Calculated properties

[r2SCAN+rVV10] GaN(0001), with three F for every four top Ga atoms, etch step *GaF2 + HF(g) → *GaF2-F + H (on 1 N) (HF splitting its H-F bond), 1.05 nm² cell (remark: the polar slab has an unscreened field): interatomic Ga-F distance in the activated complex (bond made by the reaction) = 1.89 Å, interatomic F-H distance in the activated complex (bond cleaved by the reaction) = 1.12 Å, lower bound on the imaginary frequency of the first-order saddle point = 749 cm⁻¹